Calculated properties

| Compound | System | Method | Remark | Shortest H-Mo distance from the solute [Å] | Bader charge of the H solute [e] | Voronoi volume of the H solute [Å³] |
|---|---|---|---|---|---|---|
| H segregant at the N-terminated Mo(110)/WC-type TaN(0001) coincidence interface | lowest-energy site, one solute atom per 1.05 nm², 15:14 surface unit cell match, twist angle 0.4°, TaN strain 1.4% and -0.7% | r2SCAN | an idealized interface, with no sites tried inside the TaN | 1.98 | -0.53 | 8.9 |
| H at the [1-10] Σ11 (113) symmetric tilt grain boundary in bcc Mo | most favorable segregation site, 1 solute per 0.99 nm² | r2SCAN | - | 2.05 | -0.44 | 10.3 |